DFT results

compound & case & theory & cell parameter a (kept at the isolated-layer value) [Å] & electrostatic potential of the top vacuum region relative to the bottom one [mV] & 2D electric polarization along the upward surface normal [pC/m] \\
\hline
5-layer stack of WSe2 in AbA BcB CaC BcB AbA stacking & bottom-up stacking notation, uppercase anions & r2SCAN+rVV10 & 3.303 & 0.0 & 0.000 \\